Relaxed structures from a DFT study of an O vacancy near the interface of monoclinic ZrO2(001) on amorphous SiO2

They can include metastable forms and reference structures, such as a clean host or a free molecule. Learned potentials proposed many of the starting structures, and made any amorphous part.

A reaction's end (H2O177Si39Zr50), relaxed in HSE06:
268
Lattice="11.5549 0 0 0.1303 11.6515 0 0 0 26.6745" pbc="T T T"
O 10.609 1.85 0.142
O 0.547 4.129 0.089
O 2.898 8.72 0.13
O 8.022 8.911 0.116
O 3.493 11.43 0.106
O 1.19 6.818 0.24
O 6.232 4.192 0.346
O 2.806 2.309 0.541
O 0.6 9.393 0.534
O 7.521 0.284 0.646
O 9.737 5.36 0.557
Zr 5.765 11.498 0.665
O 5.465 7.096 0.821
Zr 3.544 6.836 1.016
Zr 10.088 9.09 0.999
Zr 0.809 2.262 1.27
Zr 7.834 4.529 1.271
Zr 9.199 0.806 1.433
Zr 4.783 3.227 1.423
Zr 0.141 5.647 1.616
Zr 2.438 10.197 1.583
Zr 6.867 8.067 1.686
O 1.216 0.335 1.818
O 8.388 2.721 1.844
O 3.672 4.936 1.801
O 5.913 9.829 1.903
O 10.737 7.429 2.043
O 5.508 1.485 2.393
O 10.2 10.802 2.432
O 7.796 6.233 2.479
O 0.915 3.829 2.581
O 3.31 8.462 2.611
O 8.698 8.747 2.74
O 10.925 1.77 2.782
O 1.739 6.335 2.834
O 3.895 11.063 2.822
O 6.365 4.055 2.861
O 8.198 0.58 3.312
O 3.561 2.885 3.265
O 10.418 5.181 3.26
O 1.258 9.837 3.3
O 5.94 7.669 3.522
Zr 0.225 0.02 3.699
Zr 7.208 2.329 3.729
Zr 2.655 4.667 3.74
Zr 9.58 7.05 3.741
Zr 4.886 9.448 3.783
Zr 4.005 1.08 4.053
Zr 8.742 10.409 4.119
Zr 10.951 3.403 4.189
Zr 6.371 5.76 4.189
Zr 1.791 8.023 4.161
O 1.957 0.803 4.452
O 8.938 3.071 4.544
O 4.368 5.443 4.511
O 6.722 10.132 4.492
O 11.327 7.631 4.603
O 5.895 1.353 5.065
O 1.307 3.686 5.143
O 8.27 6.005 5.134
O 10.622 10.665 5.079
O 3.664 8.345 5.193
O 11.258 1.491 5.387
O 6.673 3.819 5.418
O 2.1 6.134 5.446
O 9.046 8.466 5.402
O 4.435 10.821 5.387
O 3.618 2.083 5.941
O 10.578 4.451 5.983
O 1.374 9.066 5.954
O 8.351 11.428 5.952
O 6.001 6.672 6.074
Zr 1.611 1.754 6.334
Zr 6.341 11.069 6.334
Zr 8.55 4.105 6.378
Zr 3.963 6.424 6.414
Zr 10.945 8.707 6.383
Zr 9.978 0.437 6.745
Zr 5.354 2.792 6.741
Zr 0.777 5.112 6.818
Zr 7.756 7.428 6.805
Zr 3.132 9.756 6.782
O 6.784 9.221 7.133
O 2.154 11.549 7.084
O 9.066 2.284 7.186
O 4.411 4.592 7.179
O 11.421 6.926 7.268
O 6.249 1.091 7.693
O 10.959 10.391 7.683
O 1.651 3.402 7.756
O 8.62 5.735 7.779
O 4.02 8.047 7.798
O 0.115 1.303 8.011
O 7.087 3.67 8.011
O 4.843 10.624 7.972
O 2.478 5.971 8.075
O 9.446 8.275 8.068
O 8.878 0.105 8.551
O 4.314 2.482 8.58
O 2.029 9.401 8.557
O 11.216 4.746 8.653
O 6.694 7.114 8.697
Zr 7.977 1.918 8.944
Zr 1.097 11.221 8.947
Zr 3.345 4.262 9.016
Zr 5.715 8.906 8.976
Zr 10.322 6.599 9.09
Zr 4.756 0.641 9.327
Zr 0.167 2.925 9.415
Zr 7.122 5.274 9.427
Zr 9.449 9.947 9.392
Zr 2.516 7.632 9.482
O 2.737 0.301 9.684
O 7.458 9.599 9.769
O 5.13 4.974 9.895
O 0.539 7.159 9.948
O 9.713 2.447 9.951
O 11.331 10.212 10.247
O 6.668 0.874 10.292
O 2.025 3.216 10.349
O 8.986 5.486 10.387
O 4.444 7.825 10.423
O 7.366 3.379 10.547
O 0.472 0.988 10.641
O 5.188 10.323 10.556
O 2.865 5.641 10.678
O 9.789 7.962 10.787
O 4.403 1.621 11.124
O 2.111 8.89 11.152
O 9.031 11.037 11.176
O 11.339 3.931 11.282
Zr 9.288 3.801 11.518
Zr 2.367 1.233 11.555
O 6.755 6.202 11.584
Zr 4.763 5.987 11.671
Zr 7.102 10.528 11.658
Zr 0.117 8.28 11.752
Zr 6.281 2.18 11.879
Zr 3.863 9.553 11.928
Zr 10.828 11.554 11.95
Zr 1.587 4.628 12.089
O 2.966 11.222 12.345
Zr 8.472 7.12 12.478
O 7.588 8.843 12.456
O 5.151 3.856 12.587
O 1.478 6.896 12.613
O 11.078 9.856 12.764
O 7.185 0.574 12.942
O 8.11 2.764 12.879
O 2.631 2.921 12.883
O 4.018 7.779 13.02
O 9.393 5.018 13.119
O 5.428 10.559 13.136
O 0.582 0.656 13.296
O 3.336 5.448 13.306
O 10.575 7.114 13.253
Si 4.093 3.098 13.587
Si 2.746 6.936 13.614
Si 8.572 1.329 13.65
O 4.847 1.59 13.652
O 0.441 4.8 13.663
Si 10.65 5.614 13.981
Si 5.063 0.035 14.278
O 1.577 9.915 14.336
O 8.151 6.996 14.455
Si 0.79 11.364 14.597
O 3.965 3.554 15.087
O 2.326 7.477 15.081
O 3.893 11.222 15.077
O 10.868 11.032 15.201
O 8.188 1.623 15.262
O 6.133 0.173 15.46
O 10.487 5.384 15.577
Si 1.65 8.866 15.584
O 9.094 9.109 15.693
O 1.488 0.365 15.844
Si 8.329 7.682 15.891
O 0.129 8.687 16.08
Si 6.92 1.34 16.247
Si 10.475 9.781 16.151
H 11.36 2.312 16.433
H 10.636 2.47 16.354
Si 2.93 11.198 16.352
O 6.009 2.689 16.49
Si 4.629 3.555 16.548
O 6.879 7.89 16.546
O 2.546 9.648 16.695
O 4.775 5.122 16.911
Si 10.364 5.825 17.128
O 9.134 6.867 17.065
O 3.513 2.913 17.515
O 3.434 0.272 17.634
O 0.19 6.522 17.597
O 10.348 10.317 17.648
O 7.24 0.727 17.718
O 4.652 7.705 17.725
Si 6.148 8.342 17.894
Si 4.234 6.161 18.037
O 6.37 9.931 17.999
O 10.125 4.669 18.279
O 2.651 6.066 18.267
Si 3.087 1.654 18.412
O 1.516 1.662 18.75
Si 7.086 11.163 18.772
Si 1.192 6.409 18.852
Si 10.133 10.684 19.188
O 6.699 7.72 19.298
O 5.006 5.695 19.374
O 8.53 10.802 19.442
O 10.802 0.396 19.506
O 3.998 1.731 19.726
O 1.231 7.79 19.672
Si 10.805 4.385 19.756
O 0.628 5.24 19.817
Si 0.394 1.455 19.904
O 6.012 11.517 19.927
O 11.169 2.851 20.059
O 10.807 9.522 20.1
Si 6.183 6.458 20.16
O 7.42 5.466 20.403
O 1.832 10.173 20.517
Si 0.708 8.994 20.586
Si 4.841 0.797 20.728
O 9.836 4.826 20.981
O 1.19 0.961 21.249
O 5.813 1.751 21.583
Si 8.375 5.003 21.616
O 5.524 6.86 21.594
Si 2.225 11.302 21.627
O 3.826 11.628 21.573
O 5.268 4.246 22.104
O 0.581 8.545 22.142
O 7.777 3.59 22.209
Si 6.267 3.02 22.446
Si 5.094 5.749 22.688
O 8.361 6.182 22.756
O 1.765 10.679 23.076
O 3.602 5.876 23.234
Si 0.789 9.417 23.488
O 6.08 2.491 23.975
O 6.075 5.904 23.964
O 10.919 9.922 24.037
Si 7.488 6.648 24.057
O 7.243 8.224 24.308
O 10.238 0.708 24.432
O 11.348 3.007 24.517
O 1.737 4.705 24.457
O 8.408 10.477 24.556
O 3.556 1.46 24.677
Si 3.247 5.201 24.67
O 1.367 8.494 24.682
O 10.823 5.535 24.849
Si 9.928 10.859 24.88
Si 4.835 2.454 24.982
O 4.179 3.92 25.035
Si 0.352 4.388 25.155
Si 11.207 1.627 25.299
Si 7.393 9.478 25.343
O 8.252 6.078 25.372
O 1.152 1.083 25.751
O 3.464 6.233 25.839
O 6.064 10.281 25.764
Si 9.789 6.259 25.856
Si 2.786 1.109 26.064
O 10.233 7.771 26.095
Si 1.4 8.301 26.28
O 5.264 1.857 26.444
O 10.061 10.847 26.5

A reaction's end (H2O177Si39Zr50), relaxed in HSE06:
268
Lattice="11.5549 0 0 0.1303 11.6515 0 0 0 26.6745" pbc="T T T"
O 10.621 1.845 0.133
O 0.552 4.123 0.081
O 2.912 8.715 0.127
O 8.036 8.9 0.103
O 3.508 11.428 0.094
O 1.205 6.812 0.239
O 6.266 4.19 0.339
O 2.826 2.308 0.535
O 9.747 5.361 0.538
O 0.616 9.394 0.532
O 7.534 0.275 0.653
Zr 5.779 11.492 0.672
O 5.484 7.092 0.818
Zr 3.563 6.834 1.021
Zr 10.106 9.085 0.993
Zr 0.826 2.263 1.256
Zr 7.864 4.523 1.271
Zr 9.221 0.797 1.428
Zr 4.816 3.225 1.415
Zr 0.164 5.645 1.608
Zr 2.466 10.2 1.576
Zr 6.895 8.055 1.679
O 1.24 0.333 1.801
O 8.412 2.712 1.834
O 3.707 4.931 1.793
O 5.95 9.821 1.902
O 10.761 7.427 2.033
O 5.541 1.484 2.387
O 10.23 10.798 2.427
O 7.829 6.229 2.478
O 0.948 3.83 2.567
O 3.345 8.466 2.606
O 8.727 8.744 2.732
O 10.951 1.773 2.765
O 1.78 6.338 2.814
O 3.938 11.068 2.8
O 6.397 4.054 2.859
O 8.237 0.581 3.319
O 3.604 2.89 3.258
O 10.454 5.186 3.253
O 1.298 9.844 3.294
O 5.974 7.667 3.518
Zr 0.261 0.026 3.683
Zr 7.251 2.333 3.727
Zr 2.698 4.671 3.726
Zr 9.617 7.053 3.739
Zr 4.926 9.449 3.772
Zr 4.051 1.083 4.042
Zr 8.782 10.403 4.113
Zr 10.988 3.406 4.175
Zr 6.413 5.76 4.189
Zr 1.833 8.025 4.153
O 1.999 0.818 4.426
O 8.974 3.103 4.513
O 4.41 5.447 4.504
O 6.761 10.127 4.487
O 11.369 7.64 4.585
O 5.945 1.352 5.062
O 1.351 3.696 5.122
O 8.314 6.007 5.133
O 10.665 10.672 5.064
O 3.712 8.347 5.187
O 11.296 1.498 5.355
O 6.716 3.826 5.421
O 2.148 6.15 5.427
O 9.089 8.467 5.397
O 4.478 10.826 5.374
O 3.669 2.091 5.929
O 1.425 9.071 5.943
O 10.624 4.44 5.982
O 8.397 11.393 5.959
O 6.05 6.679 6.074
Zr 1.655 1.776 6.302
Zr 6.389 11.064 6.325
Zr 8.595 4.11 6.375
Zr 4.012 6.437 6.406
Zr 10.992 8.718 6.372
Zr 10.024 0.443 6.721
Zr 5.404 2.795 6.737
Zr 0.826 5.142 6.796
Zr 7.806 7.428 6.809
Zr 3.185 9.758 6.767
O 2.209 11.559 7.046
O 9.044 2.249 7.098
O 6.834 9.219 7.14
O 4.469 4.601 7.166
O 11.464 6.949 7.248
O 6.303 1.085 7.691
O 1.712 3.423 7.724
O 11.014 10.398 7.663
O 8.678 5.74 7.781
O 4.079 8.06 7.795
O 0.171 1.329 7.954
O 7.144 3.679 8.036
O 4.902 10.627 7.965
O 2.538 5.992 8.057
O 9.49 8.29 8.07
O 2.084 9.422 8.542
O 8.959 0.126 8.564
O 4.384 2.49 8.575
O 11.319 4.807 8.622
O 6.759 7.119 8.715
Zr 8.039 1.933 8.927
Zr 1.169 11.254 8.889
Zr 3.423 4.284 9.001
Zr 5.769 8.908 8.981
Zr 10.369 6.606 9.102
Zr 4.842 0.639 9.308
Zr 0.239 2.979 9.355
Zr 9.494 9.95 9.383
Zr 7.218 5.285 9.461
Zr 2.554 7.649 9.478
O 2.824 0.318 9.637
O 9.768 2.641 9.718
O 7.507 9.635 9.78
O 5.198 4.961 9.913
O 0.586 7.193 9.945
O 11.389 10.271 10.207
O 6.732 0.887 10.318
O 2.113 3.247 10.313
O 9.065 5.496 10.402
O 4.492 7.844 10.426
O 0.57 1.032 10.554
O 7.461 3.358 10.614
O 5.243 10.339 10.565
O 2.923 5.678 10.659
O 9.838 8.002 10.783
O 4.47 1.648 11.11
O 2.153 8.915 11.145
O 11.424 3.987 11.221
O 9.082 11.069 11.204
Zr 2.45 1.278 11.482
Zr 9.391 3.666 11.572
O 6.802 6.213 11.561
Zr 4.805 6.013 11.658
Zr 7.163 10.536 11.682
Zr 0.155 8.312 11.773
Zr 10.923 11.607 11.806
Zr 6.303 2.216 11.88
Zr 3.889 9.585 11.923
H 10.043 1.846 12.053
Zr 1.627 4.658 12.052
O 2.973 11.26 12.312
Zr 8.524 7.092 12.439
O 7.635 8.842 12.438
O 5.177 3.875 12.608
O 1.52 6.913 12.61
O 11.108 9.892 12.722
O 2.658 2.938 12.842
O 7.235 0.614 13.041
O 4.042 7.821 13.03
O 8.049 2.868 13.059
O 9.465 5.009 13.079
O 5.459 10.609 13.146
O 0.51 0.624 13.307
O 3.391 5.471 13.297
O 10.606 7.124 13.267
Si 4.093 3.128 13.59
O 0.499 4.807 13.649
Si 2.785 6.952 13.615
O 4.873 1.628 13.661
H 9.598 0.908 13.965
Si 8.28 1.527 13.953
Si 10.702 5.609 13.96
Si 5.027 0.068 14.286
O 1.547 9.859 14.323
O 8.104 6.946 14.405
Si 0.712 11.286 14.567
O 3.806 11.28 15.002
O 3.867 3.525 15.098
O 2.349 7.457 15.092
O 10.808 10.934 15.208
O 6.032 0.191 15.539
O 7.919 1.83 15.509
O 10.518 5.363 15.555
Si 1.667 8.843 15.594
O 9.11 8.973 15.721
O 1.383 0.309 15.829
Si 8.261 7.591 15.861
O 0.166 8.666 16.148
Si 10.458 9.698 16.19
Si 2.873 11.218 16.302
Si 6.673 1.365 16.444
O 6.815 7.891 16.499
Si 4.391 3.571 16.61
O 5.723 2.652 16.716
O 2.582 9.654 16.667
O 4.604 5.135 16.913
O 8.978 6.689 17.027
Si 10.285 5.749 17.107
O 3.391 0.335 17.551
O 3.221 2.984 17.552
O 11.583 6.541 17.654
O 4.576 7.711 17.699
O 10.267 10.257 17.677
O 7.071 0.724 17.866
Si 6.081 8.32 17.856
Si 4.114 6.192 18.04
O 6.277 9.909 18
O 10.095 4.552 18.223
O 2.531 6.12 18.247
Si 2.958 1.643 18.405
O 1.405 1.519 18.785
Si 1.077 6.405 18.865
Si 6.965 11.099 18.852
O 6.643 7.683 19.249
Si 10.028 10.623 19.216
O 4.888 5.718 19.375
O 10.663 0.351 19.546
O 8.424 10.725 19.471
O 3.931 1.7 19.678
Si 10.744 4.329 19.722
O 1.133 7.764 19.714
O 0.565 5.186 19.795
Si 0.276 1.387 19.938
O 5.891 11.414 20.015
O 11.093 2.803 20.068
Si 6.109 6.444 20.133
O 10.71 9.48 20.143
O 7.332 5.433 20.362
O 1.735 10.16 20.54
Si 0.62 8.971 20.621
Si 4.741 0.786 20.73
O 9.763 4.816 20.914
O 1.055 0.927 21.3
O 5.726 1.766 21.542
O 3.583 0.008 21.589
Si 8.311 4.988 21.566
O 5.493 6.867 21.58
Si 2.127 11.289 21.653
O 5.236 4.258 22.107
O 7.733 3.569 22.16
O 0.521 8.516 22.174
Si 6.222 3.014 22.416
Si 5.077 5.764 22.689
O 8.321 6.172 22.7
O 1.713 10.655 23.104
O 3.592 5.893 23.247
Si 0.751 9.386 23.514
O 6.072 2.469 23.942
O 6.069 5.925 23.956
Si 7.492 6.654 24.026
O 10.885 9.886 24.071
O 7.261 8.232 24.286
O 10.256 0.696 24.424
O 11.348 3.003 24.507
O 1.755 4.676 24.459
O 8.393 10.501 24.565
O 3.564 1.461 24.67
Si 3.257 5.194 24.676
O 1.365 8.469 24.689
O 10.848 5.539 24.835
Si 9.917 10.862 24.89
Si 4.846 2.448 24.973
O 4.205 3.92 25.027
Si 0.361 4.38 25.146
Si 11.218 1.622 25.29
O 8.28 6.08 25.323
Si 7.395 9.475 25.339
O 1.166 1.089 25.745
O 3.472 6.221 25.849
Si 9.806 6.26 25.836
O 6.063 10.266 25.772
Si 2.8 1.109 26.059
O 10.252 7.769 26.09
Si 1.413 8.294 26.286
O 5.285 1.854 26.433
O 10.061 10.854 26.508

A reaction's end (O177Si39Zr50), relaxed in HSE06:
266
Lattice="11.5549 0 0 0.1303 11.6515 0 0 0 26.6745" pbc="T T T"
O 10.608 1.852 0.147
O 0.544 4.131 0.094
O 2.896 8.723 0.134
O 8.02 8.914 0.119
O 3.491 11.434 0.109
O 1.187 6.821 0.244
O 6.231 4.195 0.349
O 2.805 2.313 0.545
O 0.599 9.397 0.538
O 7.519 0.287 0.65
O 9.735 5.364 0.559
Zr 5.763 11.501 0.668
O 5.463 7.1 0.824
Zr 3.542 6.839 1.02
Zr 10.086 9.093 1.002
Zr 0.807 2.266 1.273
Zr 7.832 4.533 1.275
Zr 9.198 0.809 1.437
Zr 4.781 3.23 1.426
Zr 0.139 5.651 1.62
Zr 2.437 10.201 1.587
Zr 6.866 8.07 1.689
O 1.215 0.338 1.822
O 8.387 2.724 1.848
O 3.671 4.939 1.805
O 5.911 9.833 1.907
O 10.735 7.433 2.047
O 5.507 1.488 2.397
O 10.198 10.806 2.436
O 7.794 6.237 2.482
O 0.913 3.833 2.585
O 3.308 8.466 2.615
O 8.696 8.75 2.743
O 10.923 1.773 2.786
O 1.738 6.339 2.837
O 3.893 11.066 2.826
O 6.363 4.059 2.865
O 8.196 0.584 3.315
O 3.559 2.889 3.268
O 10.415 5.184 3.263
O 1.257 9.841 3.304
O 5.938 7.673 3.525
Zr 0.223 0.023 3.703
Zr 7.206 2.333 3.732
Zr 2.654 4.671 3.743
Zr 9.578 7.054 3.745
Zr 4.884 9.452 3.786
Zr 4.003 1.084 4.056
Zr 8.74 10.413 4.122
Zr 10.949 3.407 4.192
Zr 6.369 5.764 4.193
Zr 1.79 8.027 4.165
O 1.955 0.807 4.456
O 8.936 3.074 4.548
O 4.366 5.447 4.515
O 6.72 10.135 4.496
O 11.325 7.635 4.606
O 5.894 1.357 5.069
O 1.305 3.69 5.146
O 8.268 6.009 5.137
O 10.62 10.669 5.082
O 3.662 8.349 5.197
O 11.256 1.495 5.391
O 6.671 3.823 5.421
O 2.098 6.138 5.45
O 9.044 8.47 5.406
O 4.433 10.825 5.391
O 3.617 2.087 5.944
O 10.576 4.455 5.986
O 1.373 9.07 5.958
O 8.349 11.431 5.955
O 6 6.676 6.077
Zr 1.609 1.758 6.338
Zr 6.34 11.073 6.338
Zr 8.549 4.109 6.381
Zr 3.961 6.429 6.418
Zr 10.943 8.711 6.387
Zr 9.976 0.441 6.749
Zr 5.353 2.797 6.744
Zr 0.775 5.117 6.821
Zr 7.754 7.433 6.809
Zr 3.13 9.76 6.786
O 6.783 9.226 7.137
O 2.152 11.553 7.087
O 9.064 2.288 7.189
O 4.41 4.597 7.182
O 11.419 6.93 7.272
O 6.247 1.095 7.696
O 10.957 10.395 7.687
O 1.65 3.406 7.759
O 8.617 5.739 7.782
O 4.018 8.052 7.802
O 0.114 1.307 8.015
O 7.086 3.674 8.014
O 4.842 10.628 7.976
O 2.476 5.975 8.078
O 9.445 8.279 8.073
O 8.876 0.109 8.555
O 4.313 2.486 8.583
O 2.027 9.406 8.561
O 11.215 4.75 8.655
O 6.692 7.119 8.7
Zr 7.975 1.922 8.947
Zr 3.344 4.267 9.019
Zr 5.714 8.91 8.98
Zr 1.095 11.225 8.951
Zr 10.321 6.604 9.094
Zr 4.755 0.645 9.33
Zr 0.165 2.929 9.418
Zr 7.12 5.279 9.43
Zr 9.447 9.951 9.396
Zr 2.514 7.636 9.487
O 2.736 0.306 9.686
O 7.456 9.603 9.775
O 5.128 4.979 9.898
O 9.711 2.45 9.954
O 0.537 7.163 9.953
O 6.666 0.879 10.296
O 11.328 10.217 10.251
O 2.024 3.221 10.351
O 8.985 5.488 10.388
O 4.442 7.83 10.427
O 0.471 0.992 10.645
O 7.364 3.384 10.55
O 5.186 10.328 10.56
O 2.864 5.646 10.681
O 9.787 7.965 10.793
O 4.402 1.626 11.126
O 2.108 8.895 11.156
O 9.028 11.042 11.181
O 11.338 3.936 11.284
Zr 9.286 3.804 11.52
Zr 2.366 1.239 11.556
O 6.754 6.208 11.587
Zr 4.762 5.992 11.675
Zr 7.099 10.533 11.664
Zr 0.115 8.284 11.757
Zr 6.279 2.185 11.884
Zr 3.86 9.559 11.931
Zr 10.826 11.559 11.954
Zr 1.586 4.633 12.091
O 2.96 11.227 12.347
Zr 8.47 7.126 12.484
O 7.587 8.849 12.465
O 5.149 3.862 12.591
O 1.476 6.9 12.617
O 11.074 9.86 12.768
O 7.183 0.579 12.945
O 8.108 2.768 12.882
O 2.63 2.927 12.885
O 4.016 7.784 13.022
O 9.391 5.023 13.12
O 5.422 10.566 13.141
O 0.572 0.662 13.305
O 3.335 5.453 13.31
O 10.573 7.118 13.261
Si 4.09 3.105 13.591
Si 2.745 6.942 13.618
Si 8.569 1.334 13.655
O 4.846 1.598 13.654
O 0.439 4.803 13.665
Si 10.648 5.615 13.984
Si 5.057 0.043 14.283
O 1.57 9.925 14.342
O 8.146 6.996 14.46
Si 0.781 11.372 14.606
O 3.961 3.558 15.092
O 2.326 7.487 15.083
O 3.883 11.239 15.08
O 10.86 11.036 15.21
O 8.185 1.628 15.265
O 6.127 0.181 15.465
O 10.487 5.373 15.579
Si 1.649 8.874 15.588
O 9.092 9.104 15.703
O 1.475 0.376 15.854
Si 8.325 7.678 15.898
O 0.129 8.69 16.084
Si 10.472 9.781 16.159
Si 6.918 1.346 16.251
Si 2.921 11.211 16.357
O 6.006 2.696 16.495
Si 4.627 3.562 16.552
O 6.876 7.89 16.552
O 2.543 9.659 16.699
O 4.771 5.129 16.913
Si 10.359 5.816 17.129
O 9.127 6.854 17.067
O 3.511 2.924 17.522
O 3.428 0.282 17.637
O 0.181 6.52 17.599
O 7.238 0.732 17.72
O 4.646 7.712 17.728
O 10.348 10.314 17.657
Si 6.143 8.347 17.898
Si 4.228 6.168 18.038
O 6.366 9.936 18
O 10.129 4.653 18.275
O 2.644 6.072 18.267
Si 3.081 1.664 18.416
O 1.509 1.671 18.754
Si 7.082 11.168 18.773
Si 1.185 6.41 18.853
Si 10.129 10.686 19.195
O 6.692 7.726 19.303
O 4.998 5.702 19.377
O 8.525 10.806 19.445
O 10.797 0.4 19.508
O 3.99 1.737 19.732
O 1.219 7.792 19.672
Si 10.802 4.383 19.759
O 0.624 5.24 19.819
Si 0.391 1.457 19.909
O 6.007 11.524 19.927
O 11.166 2.851 20.072
O 10.801 9.528 20.112
Si 6.176 6.463 20.163
O 7.412 5.47 20.403
O 1.829 10.172 20.52
Si 0.703 8.995 20.591
Si 4.836 0.801 20.73
O 9.829 4.831 20.977
O 1.188 0.96 21.252
O 5.808 1.754 21.587
Si 8.369 5.006 21.616
O 5.519 6.864 21.598
Si 2.223 11.301 21.63
O 3.824 11.627 21.575
O 5.264 4.25 22.108
O 0.58 8.544 22.147
O 7.773 3.593 22.209
Si 6.264 3.023 22.449
Si 5.09 5.752 22.693
O 8.357 6.185 22.755
O 1.764 10.678 23.079
O 3.599 5.88 23.24
Si 0.787 9.417 23.491
O 6.08 2.494 23.978
O 6.073 5.908 23.967
O 10.917 9.925 24.04
Si 7.487 6.652 24.058
O 7.241 8.227 24.31
O 10.238 0.711 24.436
O 11.344 3.01 24.521
O 1.736 4.703 24.462
O 8.407 10.48 24.559
O 3.555 1.464 24.681
Si 3.245 5.203 24.675
O 1.365 8.496 24.686
O 10.823 5.54 24.853
Si 9.927 10.861 24.883
Si 4.835 2.458 24.986
O 4.18 3.924 25.04
Si 0.35 4.39 25.159
Si 11.205 1.63 25.302
Si 7.392 9.481 25.346
O 8.252 6.081 25.371
O 1.151 1.087 25.754
O 3.461 6.236 25.844
O 6.063 10.284 25.767
Si 9.788 6.263 25.858
Si 2.785 1.113 26.067
O 10.232 7.775 26.098
Si 1.398 8.304 26.285
O 5.263 1.86 26.448
O 10.06 10.85 26.503
